Simulation summary

Task: estimate the r2SCAN+rVV10 result for the etch reaction CdF2(s) + H2(g) → CdHF(g) + HF(g) of bulk solid phase of CdF2 (Fm-3m).
Answer: overall reaction energy per atom removed 3.27 eV